[DFT-r2SCAN] ZnCaBa, (100)-oriented slab, approximately 14 Å thick, indexed in the ordered unit cell, with Sr on the outermost Ca sites: density of states within about 0.2 eV of the Fermi level = 0.938 states/eV per atom
[DFT-HSE06] TaTiGe (space group P31m), neutral missing germanium atom (9-fold site), 27-atom supercell, elemental reference states (remark: doubtful: it includes the strain energy of another functional's geometry): defect formation energy = 3.13 eV
[DFT-PBEsol] PdScP(001) surface (space group Pnma), 14.9-Å-thick slab: work function = 3.18 eV
[DFT-HSE06] LaPtPdIn (space group P-6m2), (11-20) surface, 6.9 Å film (remark: doubtful: it includes the strain energy of another functional's geometry): surface energy = 1.10 J/m²
[DFT-r2SCAN] Nb2CP (space group P63/mmc), (11-20) surface, 6.5 Å film: density of states within about 0.2 eV of the Fermi level = 0.509 states/eV per atom
[PBEsol+DMFT] 2H-NbSe2 (space group P63/mmc): largest lasting moment of a d shell in the paramagnet = 0.291 μB, largest instantaneous moment of a d shell = 1.713 μB
[vdW-DF2] Ga5N2PAs2(11-20) surface (space group R3m), 7.3-Å-thick slab: theoretical band gap = 0.80 eV
[HSE12s] Nb2Ti3C2N3 (space group I4/mmm): theoretical band gap = 0.00 eV
[r²SCAN+SOC] Sc5Pt4Ga (space group P4/mmm): density of states within about 0.4 eV of the Fermi level = 0.549 states/eV per atom
[vdW-DF-C09] Nb2HfGe, (001)-oriented slab, approximately 8 Å thick, indexed in the ordered unit cell, with V on the outermost Nb sites: work function = 3.86 eV
[vdW-DF3-opt1] Pt3V2 (space group I4/mmm), nickel incorporated on the platinum sublattice (next to 8 Pt and 4 V), on 1 of 15 sublattice sites: density of states within about 0.4 eV of the Fermi level = 0.843 states/eV per atom
[optPBE-vdW] Ba2Au4AgSi3 (space group C222), As substituting for Si (5-fold site), 1 in 9: density of states within about 0.4 eV of the Fermi level = 0.383 states/eV per atom
[DFT-r2SCAN] Au8Ge (space group I4/mmm): lattice constant a = 8.789 Å, lattice constant c = 4.106 Å
[DFT-HSE06] ordered AlAs0.875Sb0.125 (space group Pmm2), mercury incorporated on the aluminum sublattice (site 6 of 6), on 1 of 16 sublattice sites (remark: doubtful: it includes the strain energy of another functional's geometry): substitution energy = 1.92 eV
[MACE-MPA-0 (machine-learned potential)] Al5Ni2RuTi2(101) surface (space group P4/mmm), 11.4-Å-thick slab: surface energy = 2.20 J/m²
[DFT-PBEsol] Mg2K2Si2O7(10-10) surface (space group P-31m), 4.4-Å-thick slab: theoretical smallest direct gap = 3.296 eV